Simulation summary

a freestanding ZrO2 membrane with (010) faces and 6 cation layers, derived from the polar oIII polymorph (Pca2_1) (polar axis: c, adsorbate: O as peroxide, atoms added per face per cell: 1, cell area: 27 Å²) was studied in r²SCAN+rVV10 (remark: not checked against measurements), where its surface stress along the 5.08 Å cell edge (tensile positive) equals 3.61 N/m, its surface stress f_⊥ (perpendicular to the 5.08 Å cell edge, positive for tension) equals 4.01 N/m and its magnitude of the surface shear stress along the 5.08 Å cell edge equals 3.50 N/m.